- surface decomposition of Al(CH₂CHCH₂)Cl* to Al(CH₂CHCH₂)* + Cl* on the Al termination of NiAl(100): harmonic transition-state theory on optB88-vdW//rev-vdW-DF2 (remark: the same calculation in rev-vdW-DF2 missed its lab check on barriers) log10 of the forward rate constant in s⁻¹ (200 °C) 9.5, log10 of the forward rate constant in s⁻¹ (300 °C) 10.0, log10 of the forward rate constant in s⁻¹ (400 °C) 10.4, log10 of the backward rate constant in s⁻¹ (300 °C, per site at unit coverages) 8.6
- SiH₃CH₃ on Si-terminated Mo₃Si(110) with 17.7 preadsorbed Si atoms per nm², simulation cell of 1.35 nm² in the surface plane: r²SCAN+rVV10//rev-vdW-DF2 (remark: the same calculation in rev-vdW-DF2 missed its lab check on clean surfaces; the search may have missed a lower arrangement of the layer; it binds differently on the clean surface) change in adsorption energy from the clean surface (positive if weaker) 1.13 eV
- BP (F-43m) with 3.12% of the P atoms replaced by C (1.3×10²¹ cm⁻³), without spin-orbit coupling, periodic arrangement of neutral dopant atoms, undoped bulk r2SCAN cell dimensions: HSE06 on r²SCAN geometries (remark: not checked against measurements) Fermi level below the valence band edge 0.359 eV, Fermi level below the conduction band edge 2.276 eV
- a-HfO₂ (6.7 OH/nm²), N atom (bonded to 2 C and Mo, and to Hf of the surface) of intact adsorbed Mo(NMe2)4, surface coverage 0.84 nm⁻²: r²SCAN ΔSCF on r²SCAN+rVV10 geometries (remark: its lab check passed, but had no case like this; one small patch, and a learned potential made the glass; a lower magnetic state wasn't used; at best metastable, as a reacted form is lower) core-level N 1s binding energy (from the vacuum level of the adsorbate-free surface, calibrated to one measured line) 402.20 eV
- monoclinic gallia, substitutional In impurity at the Ga site neighboring a substitutional Li impurity at the Ga site, charge -1, spin 1/2, on the Ga site with 4 O at a mean 1.84 Å and the Ga site with 6 O at a mean 2.00 Å, about C1 symmetry, nucleus: Ga with 6 O at 1.92 to 2.07 Å, 1.98 Å from the atom with the most spin: PBEsol on HSE06 geometries net spin on the atom (in its Voronoi cell) -0.005 electrons
- Cu substituting for Al at the Σ11 (113)[1-10] symmetric tilt grain boundary in L12 Al3Sc, 0.9 solute atoms per nm²: RPBE (remark: not checked against measurements; the solute's site lies off the boundary plane) segregation energy from the same sort of site in bulk Al3Sc (negative if bound) (most stable site) 0.14 eV
- amorphous In-Ga-O with In:Ga = 3:1, In atom (bonded to 5 O; 2.74 Å from the defect) at an O vacancy holding one H (charge +1; as H on metal; the missing O was bonded to 3 In and 1 Ga; nearest metals In at 2.0 Å, In at 2.4 Å, Ga at 2.5 Å, In at 2.6 Å and In at 2.8 Å): DFT-r2SCAN (remark: such values missed their lab check, which had only other elements; a learned potential made the glass; includes a lasting rearrangement of the glass; the sign means little, as η is near 1) quadrupole coupling C_Q of ¹¹⁵In 152 MHz, field-gradient asymmetry η 0.96
- perovskite SrTiO3 with 4 Ba for Sr in 8 formula units, one quasi-random cell, (110) film clamped to the lattice of SrRuO3, space group Cc, pseudocubic axes a ≤ b, single domain at 0 K and fixed strain: DFT-PBEsol (remark: the same calculation in r2SCAN+rVV10 missed its lab check; functionals disagree over twofold along one direction; functionals give different space groups; for one orientation of the dopants; the cell is polar, so this may be a frozen ferroelectric's response; omits the quantum motion that keeps real SrTiO3 non-polar) mean static permittivity 234, static permittivity normal to the film 70.0, static permittivity along a 83.4, static permittivity along b 83.4, static permittivity along c 540
- amorphous Si₃N₄ substrate covered with NH₂ at 4.3 per nm² and NH at 4.3 per nm², etch step (*N)3SiF + HF(g) → (*N)2SiF2 + *NH (HF breaking the Si-N back bond, with a neighbouring group of the surface as the proton's relay), fourfold-coordinated Si, initially 1.61 Å from F and 1.74/1.74/1.75 Å from its N neighbors, 1.74 Å bond dissociates, 1.16 nm² simulation cell: HSE06-D3(BJ)//r²SCAN+rVV10 (remark: r2SCAN+rVV10 missed its lab check on barriers; a higher saddle may lie on the way; its edge-sharing tetrahedra may be unusually reactive; one patch of a glass that a learned potential made; one site of one small amorphous model; the saddle covers only a later part of the step; the surface is metastable, as it has a lower form) transition-state energy (relative to the separated reactants) 1.19 eV
- hydroxylated monoclinic ZrO₂(1̄11) surface bearing 4.5 bridging OH per nm², reaction O-H* + HfCp(NMe2)3 → O-Hf(C5H5)(NMe2)2* + HNMe2 (first ligand exchange), periodic cell with a 1.33 nm² cross section: transition-state theory on rev-vdW-DF2//r²SCAN+rVV10 (remark: r2SCAN+rVV10 missed its lab check on barriers) log10 of the rate constant of crossing the barrier in s⁻¹ (from the adsorbed state, 100 °C) 10.3, log10 of the rate constant of crossing the barrier in s⁻¹ (from the adsorbed state, 200 °C) 10.9, log10 of the rate constant of crossing the barrier in s⁻¹ (from the adsorbed state, 300 °C) 11.3, log10 of the rate constant of crossing the barrier in s⁻¹ (from the adsorbed state, 400 °C) 11.6
- amorphous In-Ga-Zn oxide (In:Ga:Zn = 3:2:1), O atom (bonded to 1 In, 1 Ga and 2 Zn; 3.35 Å from the defect) at interstitial H (charge -1; as a hydroxyl; nearest metals Zn at 2.4 Å, Ga at 2.4 Å, Ga at 2.5 Å, Ga at 2.7 Å and In at 2.9 Å): DFT-r2SCAN (remark: such values missed their lab check; a learned potential made the glass; metals trap two of the electrons, and in HSE06 such forms are almost never as stable as charge +1; includes a lasting rearrangement of the glass) quadrupole coupling C_Q of ¹⁷O 2.90 MHz, field-gradient asymmetry η 0.58
- silicon vacancy close to the Si(001)/Al₂O₃ interface, 8.6 Å into the Si from interface 2, the lower (001) face of Si against Al2O3, at a site bonded to 4 Si: DFT-HSE06 (remark: one site in one model; a nearby site is lower; a lower state of another sort isn't counted; not converged with the cell's size; this method missed its lab check) effective correlation energy U (charge -2) 0.44 eV